Calculated properties

According to MS-PBEl, a neutral beryllium vacancy defect (10-fold site) in tetragonal Be₁₂Nb (space group #139) (52-atom host supercell) has a N(E) within ~0.4 eV of E_F of 0.207 states/eV per atom.
At the PET-OMat-S (machine-learned potential) level, a neutral tellurium vacancy defect (4-fold site) in monoclinic Pd₃Te₄ (space group #12) (in the palladium-rich limit, using a cell of 28 atoms) shows an energy of formation of 0.44 eV.
At the DFT (PBEsol) level, Zn substituting for Ga (site 1 of 3) in InGa5P4As2 (space group C222) (1 in 10) shows a calculated largest spacing between adjacent energy levels near the Fermi level of 0.852 eV and a calculated E_LUMO − E_HOMO of 0.000 eV.
At the DFT (PBEsol) level, tetragonal LaTa₂SiGeC (space group #99) shows a volume of 17.5 Å³ per atom.